PET-OMat-S (machine-learned potential) predicts that SnGe$_7$ [No. 8] has an atomic volume of 25.5 Å3/atom.